With revPBE, we obtain for 3C-CSi (F-43m) a K_0 of 212 GPa. When it is measured, the bulk modulus is 224 GPa (β (cubic)).
Calculations on Nowotny–Juza AsCdLi with DFT-PBE yield a K_0 of 48 GPa.